{"formula": "manganese gallium boride (Mn2GaB2)", "sg": "Cmmm", "xc": "r2SCAN", "highest magnetic moment on any atom [μB]": 2.81, "spontaneous magnetization [T]": 0.00, "absolute value of the spin polarization at EF [%]": 0.00, "ferromagnetic stabilization energy relative to the lowest competing magnetic order [meV per magnetic atom]": -123}
{"formula": "zinc gallium tin arsenide (Zn5Ga16Sn3As24)", "sg": "P2", "xc": "r2SCAN", "ρ [g/cc]": 5.34, "decomposition energy ΔEd (compound minus competing phases) [meV per atom]": 19, "cohesive energy per atom [eV per atom]": 3.11, "DOS at EF [per eV per atom]": 0.17}